{"formula": "CaSnSb", "sg": "P4/nmm", "xc": "r2SCAN+rVV10", "3d-projected local density of states at the Fermi level per eV per calcium atom": 0.11, "5s-projected local density of states at the Fermi level per eV per tin atom": 0.047, "5p-projected local density of states at the Fermi level per eV per tin atom": 0.31, "5s-projected local density of states at the Fermi level per eV per antimony atom": 0.003, "5p-projected local density of states at the Fermi level per eV per antimony atom": 0.32}